Simulation summary

At the DFT-PBE level, ScNbH2 (Pmmm) shows a density of states N(E) averaged over approximately EF ± 0.2 eV of 0.463 states/eV per atom.